Computed values

At the DFT-PBEsol level, InB3N4 (P3m1, #156) shows a density of states within about 0.2 eV of the Fermi level of 0.144 states/eV per atom, a shear modulus (Hill average) of 151.4 GPa, a Young's modulus (Hill average) of 381.0 GPa, an elastic constant C11 of 435.4 GPa, an elastic constant C12 of 102.5 GPa and an elastic constant C13 of 185.0 GPa.

At the DFT-PBEsol level, InAg3Mg2 (P-3m1, #164) shows a density of states within about 0.2 eV of the Fermi level of 0.235 states/eV per atom.

According to DFT (LDA), the (001) surface plane of Sn2Ti2Sc2N (I4/mmm, #139) (14.7 Å film) has a density of states within about 0.2 eV of the Fermi level of 0.758 states/eV per atom.

At the DFT (r2SCAN) level, Hf5Zn (P4/mmm) shows a density of states within about 0.2 eV of the Fermi level of 1.064 states/eV per atom.

According to hybrid DFT (HSE06), Zn4Ag (I4/m, #87) has a density of states within about 0.2 eV of the Fermi level of 0.234 states/eV per atom.

According to LDA+SOC, the (11-20) surface of LaFeO3 (R-3c) (5.4 Å film) has a density of states within about 0.2 eV of the Fermi level of 0.586 states/eV per atom, a largest spin moment on one atom of 2.844 μB and a largest orbital moment on one atom, in size of 0.067 μB.

At the r2SCAN+rVV10 level, the (110) surface plane of ZrTiCrN3 (I4mm, #107) (8.7 Å film) shows a density of states within about 0.2 eV of the Fermi level of 0.270 states/eV per atom, a spin polarisation near the Fermi level of -29.83 % and a largest spin moment on one atom of 3.034 μB.

At the DFT (r2SCAN) level, the (11-20) surface plane of Sc2YS3 (P-3m1, #164) (5.6 Å film) shows a density of states within about 0.2 eV of the Fermi level of 0.550 states/eV per atom.

According to DFT-PBEsol, the (110) surface of MnAu4Ag (P4/mmm) (9.5 Å film) (remark: not the ground state) has a density of states within about 0.2 eV of the Fermi level of 0.468 states/eV per atom, a spin polarisation near the Fermi level of -17.91 % and a largest spin moment on one atom of 4.132 μB.

At the DFT (LDA) level, the (10-10) surface plane of Sc3AsS2 (P-3m1, #164) (12.9 Å film) shows a density of states within about 0.2 eV of the Fermi level of 0.520 states/eV per atom.

According to DFT-PBEsol, Ni2CoMo2Si4 (P-3m1, #164) has a density of states within about 0.2 eV of the Fermi level of 0.948 states/eV per atom, a shear modulus (Hill average) of 73.25 GPa, a Young's modulus (Hill average) of 195.2 GPa, an elastic constant C11 of 286.8 GPa, an elastic constant C12 of 128.0 GPa and an elastic constant C13 of 155.3 GPa.

At the DFT (r2SCAN) level, the (010) surface plane of Sc5YP6 (C2/m, #12) (5.6 Å film) shows a density of states within about 0.2 eV of the Fermi level of 0.402 states/eV per atom.